Calculated properties

| compound | symmetry | system | functional | remark | result |
|---|---|---|---|---|---|
| Mg substituting for Al at the Σ3 (111)[1-10] symmetric tilt grain boundary in CsCl-type NiAl | - | 3.52 solute atoms per nm² | PBEsol + Landauer transport | the same calculation in r2SCAN missed its lab check on pure metals' clean boundaries; may not be converged | added area-specific resistance vs. the undoped boundary 0.239 fΩ m²; resistance-area product 0.919 fΩ m²; mean probability of electron backscattering at the interface 49.9 %; area-normalized Landauer conductance 0.5430 ×10¹⁵ S/m² |
| hafnium zirconium oxide HfZrO4 | Pc, No. 7 | pair made of Ga at the Hf position and Ga at the Hf position, polar orthorhombic phase, Hf and Zr in alternate (001) planes, charge -1, spin 1/2, about C1 symmetry, nucleus: Zr with 7 O at 2.03 to 2.29 Å, 2.19 Å from the atom with the most spin | r2SCAN on HSE06 geometries | this charge is never the stable one | Voronoi spin population of the atom -0.009 electrons |
| fluorite CaF2 | - | migration of the In interstitial, path: the lowest for long-range travel, charge +1 | DFT-PBEsol | depends on the cell's size; a rival form or path lies close; not checked against measurements | lowest principal value of the elastic dipole difference, saddle point minus orientation-averaged ground state (positive = expansive) -6.2 eV; middle eigenvalue of ΔP = P_saddle − ⟨P_ground state⟩, with ⟨ ⟩ the average over orientations (positive for lattice expansion) -2.7 eV; maximum eigenvalue of the elastic dipole difference P_saddle − ⟨Pgs⟩, with ⟨ ⟩ the average over orientations (positive = expansive) 7.8 eV |
| cubic C | Fd-3m, No. 227 | substitutional Os, charge -1, spin 1/2, about C3v symmetry, nucleus: Os with 12 C at 1.82 to 2.59 Å, part of the defect and with the most spin | DD-PBE0 on HSE06 geometries | - | Voronoi spin population of the atom 0.270 electrons |
| lone Ni ad-atom on Rh(110) | - | - | transition-state theory on RPBE with PBEsol's prefactor | the same calculation in r2SCAN+rVV10 missed its lab check on barriers; the prefactor is assumed, and may be tenfold off | kex per path, adatom ↔ surface atom (T = 25 °C) 0.034 s⁻¹; kex per path, adatom ↔ surface atom (T = 100 °C) 20 s⁻¹; kex per path, adatom ↔ surface atom (T = 250 °C) 29000 s⁻¹; kex per path, adatom ↔ surface atom (T = 400 °C) 1.6e+06 s⁻¹ |
| monoclinic Ga2O3 | - | pair made of a Ga-site vacancy and Ca at the Ga position, on the Ga site with 4 O neighbours at a mean 1.84 Å and the Ga site with 4 O neighbours at a mean 1.84 Å, net spin 4 μB at charge +2 and 3 μB at charge +1, in a metastable form at charge +1 | DFT (r2SCAN) | it has rearranged away from the named sites; one charge is never the lowest (negative U); the same atoms are lower as another defect; the spin is unsure; one charge would lose its carrier to a band; such values missed their lab check | 1D effective phonon energy ħΩ, charge +2, +2/+1 CCD 30 meV; lattice relaxation energy in charge state +1, starting from the relaxed structure of charge state +2 0.83 eV; Huang–Rhys factor for lattice relaxation after the charge-state change +2 → +1, evaluated in charge state +1 18; 1D effective phonon energy ħΩ, charge +1, +2/+1 CCD 37 meV |
| Si2H6* → 2 SiH3* on Si-terminated NiSi2(111) with 15.6 nm⁻² of preadsorbed Si | - | 1.15 nm² cell | rev-vdW-DF2 | - | r‡(Si–Si), breaking bond 2.65 Å; ν‡ (magnitude of the imaginary frequency, fixed slab) 291 1/cm; total net Bader charge of the adsorbed species in the TS geometry -0.07 e; ZPE correction to the forward barrier -0.04 eV |
| monoclinic ZrO2 | P21/c | Nb on Zr's site next to a vacancy of O, charge +1, on the O site with 3 Zr at 2.05 to 2.16 Å | DFT (r2SCAN) | such values missed their lab check | initial-state O 1s BE shift vs. pristine bulk (one atom at 2.0 Å from the defect center, lower-valued of 2 distinct environments there) 0.64 eV; O 1s BE(defective) − BE(pristine), initial state only, single atom, higher-valued of 2 kinds of site at 2.0 Å from the defect centre 0.72 eV; initial-state chemical shift of the oxygen 1s binding energy for one atom 2.1 Å from the centre of the defect, referenced to the perfect lattice 0.93 eV; initial-state chemical shift of the oxygen 1s binding energy for one atom 2.4 Å from the centre of the defect, referenced to the perfect lattice 0.13 eV; initial-state O 1s core-level binding energy shift relative to the pristine crystal, averaged over 2 atoms at 3.1 Å from the defect center (lower value of 2 inequivalent site types at that distance) 0.22 eV; O 1s BE(defective) − BE(pristine), initial state only, single atom, higher-valued of 2 kinds of site at 3.1 Å from the defect centre 0.36 eV |
| cubic molybdenum silicide Mo3Si | Pm-3n, No. 223 | migration of the Sn interstitial | DFT (r2SCAN) | - | Bader charge of Sn in the lowest-energy configuration -0.31 e; magnetic moment of the tin atom in the minimum-energy configuration 0 μB; ground-state relaxation volume 28.5 Å³; closest Sn-Mo contact in the lowest-energy structure 2.78 Å |
| amorphous phase of In-Ga-Zn-O with 1:4:1 cation stoichiometry | - | Ga atom (bonded to 4 O at 1.81 to 1.89 Å), defect-free, quenched sample 6 | r2SCAN with semicore states | such values missed their lab check; a learned potential made the glass | ⁷¹Ga QCC (C_Q) -12.4 MHz |
| cubic Ru | Fm-3m, No. 225 | in compression along [111], other stresses relaxed | DFT (r2SCAN) | past the first instability in r2SCAN | length of the most stretched Ru–Ru bond at 6% compressive strain 2.714 Å; length of the most stretched Ru–Ru bond at 8% compressive strain 2.732 Å; length of the most stretched Ru–Ru bond at 10% compressive strain 2.756 Å; length of the most stretched Ru–Ru bond at 12% compressive strain 2.784 Å; length of the most stretched Ru–Ru bond at 14% compressive strain 2.824 Å; length of the most stretched Ru–Ru bond at 15% compressive strain 2.850 Å |
| gallium arsenide GaAs | - | pair made of S at the As position and a Ga-on-As antisite defect, charge 0, spin 1/2, about C1 symmetry, nucleus: Ga with 1 Ga at 2.37 Å and 3 As at 2.46 to 2.47 Å, 2.37 Å from the atom with the most spin | hybrid DFT (HSE06) | sensitive to the k-mesh; rough, as it's sensitive to the k-mesh; the isotropic part lacks core polarization | gallium-69 hyperfine parameter along the principal axis of weakest coupling -59.0 MHz; middle principal value of A(⁶⁹Ga) by magnitude -60.0 MHz; gallium-69 hyperfine parameter along the principal axis of strongest coupling -60.8 MHz |
| wurtzite-type GaN with calcium substituted on 25% and niobium on 12.5% of the cation sites | - | stress-free, one quasi-random Ga30Ca12Nb6N48 cell, single domain | DFT-PBEsol | not checked against measurements; functionals disagree widely | piezoelectric stress coefficient e33 0.44 C m⁻² |
| amorphous oxide of Ga and Zn in the atomic ratio 1:1 | - | Ga atom (neighbours O at 1.80, 1.87 and 1.94 Å; H at 1.61 Å; nearest metal Ga at 3.19 Å; 1.61 Å from the defect) at an O vacancy holding two H (charge +2; as one H on metal and a hydroxyl; the missing O was bonded to 2 Ga and 1 Zn; nearest metals Ga at 1.8 Å, Zn at 2.2 Å, Ga at 2.9 Å, Zn at 3.1 Å and Ga at 3.2 Å) | DFT (r2SCAN) | such values missed their lab check; a learned potential made the glass | ⁷¹Ga QCC (C_Q) 15.5 MHz; quadrupolar asymmetry 0.79 |
| BCl3 + CH3CH2OH → BCl2OCH2CH3 + HCl (gas-phase protonolysis) | - | - | r2SCAN-D4//ωB97X-D3(BJ) | the same calculation in ωB97M-V missed its lab check on activation energies | activation enthalpy at 298 K relative to the separated reactants on the singlet surface 4.3 kJ/mol |
| the reaction Ni(tmeda)Cl* → Ni(tmeda)* + Cl* on Ni(111) | - | tmeda: tetramethylethylenediamine | r2SCAN+rVV10//rev-vdW-DF2 | the same calculation in rev-vdW-DF2 missed its lab check | barrier height from the adsorbed reactant to the transition state 0.09 eV |
| amorphous In-Zn oxide (In:Zn = 2:1) | - | In atom (bonded to 6 O; 3.69 Å from the defect) at an O vacancy with one H 3.1 Å away (charge -1; as H on metal; the missing O was bonded to 3 In; the metals nearest to the vacant site are In at 1.5 Å, In at 2.1 Å, In at 2.4 Å, Zn at 2.4 Å and In at 3.6 Å) | HSE06 on r2SCAN geometries | such values missed their lab check, which had only other elements; a learned potential made the glass; it may ionize in a larger cell; metals trap two of the electrons, and in HSE06 such forms are almost never as stable as charge +1; includes a lasting rearrangement of the glass | QCC C_Q for In-115 206 MHz |
| amorphous In-Zn oxide (In:Zn = 1:3) | - | Zn atom (neighbours O at 1.87, 1.87 and 1.90 Å; nearest metal Zn at 2.74 Å; 3.6 Å from the defect) at interstitial H (charge +1; as a hydroxyl; nearest metals Zn at 2.4 Å, Zn at 2.5 Å, In at 2.6 Å, In at 2.9 Å and Zn at 2.9 Å) | LAK on r2SCAN geometries | such values missed their lab check; a learned potential made the glass; includes a lasting rearrangement of the glass | ⁶⁷Zn quadrupolar coupling constant C_Q 57.5 MHz; quadrupolar asymmetry 0.18 |
| 4H-SiC | P63mc | Mg on Si's site next to P on C's site, 4H polytype, charge +1, spin 1, on the quasi-cubic site of C and the quasi-cubic site of Si, about Cs symmetry, nucleus: Si with 4 C at 1.85 to 1.88 Å, 1.85 Å from the atom with the most spin, mean of 2 alike, the lower in isotropic coupling's size of 2 such | r2SCAN on HSE06 geometries | - | Voronoi spin population of the atom -0.002 electrons |
| Si | - | pair made of Ni at an interstitial site and substitutional Zn, in its lowest form at each charge | hybrid DFT (HSE06) | the spin is unsure | thermodynamic transition level ε(0/-1) relative to the valence band maximum at a hydrostatic volumetric strain of -1.5% 0.666 eV; thermodynamic transition level ε(0/-1) relative to the valence band maximum at a hydrostatic volumetric strain of +1.5% 0.618 eV; ε(0/-1) − E_VBM at -2% (001) biaxial strain, lowest-energy orientation 0.546 eV; ε(0/-1) − E_VBM at +2% (001) biaxial strain, lowest-energy orientation 0.419 eV; ε(0/-1) − E_VBM for the lowest-energy orientation under [110] uniaxial stress at -1% strain 0.566 eV; ε(0/-1) − E_VBM for the lowest-energy orientation under [110] uniaxial stress at +1% strain 0.603 eV |
| Cu_Si substitutional defect at the coincidence-site interface of tetragonal-phase WSi2(110) and Ti-terminated TiN(111) | - | one solute atom per 0.71 nm², matched at 4:9 surface cells, rotated by 0.2°, TiN strained by 1.2% and 0.4% | DFT (r2SCAN) | not checked against measurements; an idealized interface, with no sites tried inside the TiN; the conductor would break within itself first | surface segregation energy from a substitutional site in bulk WSi2 to the TiN fracture surface (negative if favorable) 0.59 eV |
| HfO2 (polar orthorhombic, Pca2_1) with Mg on 3.12% of cation sites and O-site vacancies of which 1.56% of O sites are compensating and 3.12% uncompensated | - | stress-free, one quasi-random Hf31MgO61 cell | hybrid DFT (HSE06) | not checked against measurements | lattice constant a 5.236 Å; cell parameter b 5.027 Å; c-axis lattice parameter 5.059 Å |
| hydroxylated anatase TiO2(001), with 4.7 terminal OH per nm² | - | etch step *Ti + *OH + HI(g) → *Ti-I + H2O(g) (HI turning OH into H2O), 1.28 nm² cell | RPBE//r2SCAN+rVV10 | not checked against measurements; a barrierless path may exist; a higher saddle may lie on the way; the saddle covers only a later part of the step; the saddle may be that of another motion | forward activation energy, relative to the initial state (IS) 0.29 eV; relative energy of the transition state, with the separated reactants as zero 0.25 eV |
| hexagonal La2O3 | P-3m1, No. 164 | pair made of an O interstitial and Si at the La position, charge -1, on the O site with 4 La at 2.37 to 2.45 Å, atom: O with 1 Si at 1.63 Å and 3 La at 2.49 to 2.62 Å, part of the defect | HSE06 ΔSCF on r2SCAN geometries | such values missed their lab check | O 1s core-level binding energy shift relative to the average over O sites in the perfect crystal 0.36 eV |